Computed values

Compound; Case; Method; Remark; Theoretical Eg between filled and empty bands (doped supercell, sampled k-points) [eV]
BP (F-43m) with O on 6.25% of the P sites (2.7×10²¹ cm⁻³); periodic array of neutral dopants, at the undoped r2SCAN lattice, site symmetry 3m, no spin-orbit coupling; LAK on r2SCAN geometries; "not checked against measurements; other states lie between the host-like edges"; 0.633
2H-MoS2 (P63/mmc) containing 2.3×10²¹ cm⁻³ substitutional Te_S defects (6.25% of S sites); bulk layered crystal, periodic array of neutral dopants, at the undoped r2SCAN+rVV10 lattice, no spin-orbit coupling; TASK on r2SCAN+rVV10 geometries; "not checked against measurements; other states lie between the host-like edges"; 0.973
Re-doped β-Ga2O3 (C2/m, 4.17% of Ga sites substituted, 1.6×10²¹ cm⁻³); periodic array of neutral dopants, site beside 6 O, at the undoped r2SCAN lattice, site symmetry m, no spin-orbit coupling; HSE06 on r2SCAN geometries; "not checked against measurements; other states lie between the host-like edges"; 0.199
V-substituted beta-Ga2O3 (C2/m, Ga-site fraction 1.67%, dopant concentration 6.3×10²⁰ cm⁻³); periodic array of neutral dopants, site beside 6 O, at the undoped r2SCAN lattice, no spin-orbit coupling; LAK on r2SCAN geometries; "not checked against measurements; other states lie between the host-like edges"; 1.058